{"compound": "surface reaction SiCl3CH3(a) → CH3(a) + SiCl3(a) on (Sc,Si)-terminated ScSi(010) in the c < a < b axis convention", "method": "r²SCAN+rVV10//rev-vdW-DF2", "remark": "not checked against measurements", "reaction energy relative to isolated adsorbed species, without coadsorbate interactions [eV]": -1.32}
{"compound": "splitting of surface-bound HCOOH into surface-bound CHOH and one oxygen adatom on rhodium (111) precovered with methylcyclopentadienyl at an areal density of 1.9 nm⁻²", "system": "slab cell with a surface area of 1.57 nm²", "method": "RPBE//rev-vdW-DF2", "remark": "not checked against measurements", "reaction energy relative to isolated adsorbed species, without coadsorbate interactions [eV]": 0.33}
{"compound": "C2H5* → CH3CH* + H* on Al/Cu-terminated θ-CuAl2(101)", "method": "RPBE//rev-vdW-DF2", "remark": "not checked against measurements", "reaction energy relative to isolated adsorbed species, without coadsorbate interactions [eV]": 0.70}
{"compound": "surface dissociation of Al(C2H5)2(dmap)* into Al(C2H5)2* and dmap* on Al-terminated Ni2Al3(10-11)", "system": "dmap: 1-dimethylamino-2-propoxide", "method": "optB88-vdW//rev-vdW-DF2", "remark": "this method puts whole depositions too far uphill", "reaction energy relative to isolated adsorbed species, without coadsorbate interactions [eV]": -0.08}
{"compound": "decomposition of chemisorbed or physisorbed SiFI to surface-bound SiI and F on Co/Si-terminated CoSi2(110)", "method": "optB88-vdW//rev-vdW-DF2", "remark": "not checked against measurements", "reaction energy relative to isolated adsorbed species, without coadsorbate interactions [eV]": -0.03}
{"compound": "reaction Ni(CH2CHCH2)(Cp)* → Ni(CH2CHCH)(Cp)* + H* on Ni/Si-terminated NiSi(010) (axes b < a < c)", "method": "RPBE//rev-vdW-DF2", "remark": "this method puts whole depositions too far uphill; an adsorbate's ring lies on the surface, and has nearly left its metal", "reaction energy relative to isolated adsorbed species, without coadsorbate interactions [eV]": -0.58}
{"compound": "amorphous Si3N4 surface terminated with 4.3 NH2 and 4.3 NH per nm²", "system": "etch step (*N)3Si(NH2) + HF(g) + NH3(g) → (*N)3SiF + NH3(g) + NH3(g) (HF replacing NH2, with NH3 as the proton's relay), scission of the 1.73 Å bond at the Si with starting Si-N bonds of 1.73, 1.73, 1.79 and 1.79 Å, in-plane cell area 1.16 nm²", "method": "rev-vdW-DF2//r²SCAN+rVV10", "remark": "not checked against measurements; its edge-sharing tetrahedra may be unusually reactive; one patch of a glass that a learned potential made; one site of one small amorphous model; the surface is metastable, as it has a lower form", "E(separated products) − E(separated reactants) [eV]": -1.00, "reaction energy before product desorption (relative to isolated reactants) [eV]": -1.61, "energy required to desorb both gaseous products [eV]": 0.61}
{"compound": "Ge(111) with a single fluorine atom chemisorbed on each first-layer germanium atom", "system": "etch step H(g) → H (on the site's neighbour Ge), with the surface's Ge-Ge parted (the first reaction of H• near the Ge-Ge back bond of (*Ge)2GeF2; once the site has reacted with 1 F2), A_cell = 1.25 nm²", "method": "HSE06-D3(BJ)//r²SCAN+rVV10", "remark": "not checked against measurements; an adsorbed atom starts beneath the surface", "E(product) − E(separated reactants) [eV]": -1.09}
{"compound": "the reaction AlI4* → AlI3* + I* on Al-terminated D023-ZrAl3(110)", "method": "rev-vdW-DF2", "remark": "this method puts whole depositions too far uphill", "reaction energy relative to isolated adsorbed species, without coadsorbate interactions [eV]": -1.34}
{"compound": "CH3OH(ads) → CH2OH(ads) + H(ads) on Ir(111) at a CO precoverage of 7.8 nm⁻²", "system": "slab cell with a surface area of 1.03 nm²", "method": "optB88-vdW//rev-vdW-DF2", "remark": "not checked against measurements; the layer rearranges into a higher form than its reference, and a lower one may exist", "reaction energy relative to isolated adsorbed species, without coadsorbate interactions [eV]": 0.10}
{"compound": "Si0.5Ge0.5(100), with OH on each dimer's Si and H on its Ge, on alternate sides of the row", "system": "etch step (*GeH)(*Si)2Si(OH) + HBr(g) → (*Si)2SiBr(OH) + *GeH2 (HBr breaking the Si-Ge dimer bond), at a site where one Si atom starts bonded to O at 1.66, Si at 2.35, Si at 2.37, Ge at 2.47 Å, 1.22 nm² cell", "method": "r²SCAN+rVV10", "remark": "not checked against measurements; one random arrangement of the alloy", "E(product) − E(separated reactants) [eV]": -1.11}